First-principles data

crystal & symmetry & theory & resistivity times mean free path along worst axis [×10⁻¹⁶ Ω m²] \\
\hline
ScIr$_{4}$B & P6/mmm, No. 191 & DFT (r2SCAN) & 17.3 \\